DFT results

Task: estimate the r²SCAN result for Sc2(SeO3)3 [P63/m].
Answer: K/μ 1.61, speed of longitudinal sound waves 3.26 km/s, transverse acoustic velocity 1.90 km/s, Debye velocity 2.10 km/s, TD 249 K and minimum lattice thermal conductivity 0.62 W/(m K)

Task: estimate the r2SCAN+rVV10 result for Sr3As4 [Fdd2].
Answer: K/μ 1.65, speed of longitudinal sound waves 4.06 km/s, transverse acoustic velocity 2.35 km/s, Debye velocity 2.61 km/s, TD 255 K and minimum lattice thermal conductivity 0.53 W/(m K)

Task: estimate the r²SCAN result for La2Ag2In [Cmmm, no. 65] (remark: metallic, and in good metals electrons carry most of the heat).
Answer: K/μ 2.48, speed of longitudinal sound waves 3.30 km/s, transverse acoustic velocity 1.69 km/s, Debye velocity 1.89 km/s, TD 189 K and minimum lattice thermal conductivity 0.42 W/(m K)

Task: estimate the r²SCAN result for Heusler Co2FeGe [Fm-3m, no. 225] (remark: metallic, and in good metals electrons carry most of the heat).
Answer: K/μ 2.07, speed of longitudinal sound waves 6.29 km/s, transverse acoustic velocity 3.41 km/s, Debye velocity 3.80 km/s, TD 500 K and minimum lattice thermal conductivity 1.4 W/(m K)